Computed values

1. orthorhombic ordered Mg0.75Hg0.25F2 in #47: DFT-PBEsol ΔHf -2.95 eV per atom